First-principles data

| crystal | case | method | remark | Rice-Wang change in the work of separation per solute atom (negative if embrittling) (solute on the Mo fracture surface) [eV] |
|---|---|---|---|---|
| W atom at the Mo/Ta coincidence interface with Mo(110) ∥ bcc Ta(110) | area per solute 0.63 nm², surface cell ratio 9:8, relative rotation 19.5°, residual Ta strain 1.1% / 1.1% | RPBE | the same calculation in r2SCAN missed its lab check; an idealized interface, with no sites tried inside the Ta; an atom of the conductor has entered the other material | 0.00 |